DFT results

DD-PBE0 on HSE06 geometries gives the Ti(Hf)-In(Hf) complex in monoclinic hafnium oxide (charge 0, spin 1/2, about C1 symmetry, nucleus: Hf with 7 O at 2.04 to 2.21 Å, 2.21 Å from the atom with the most spin) (remark: a lower, rearranged state exists) a N↑ − N↓ in the atom's Voronoi cell of -0.011 electrons.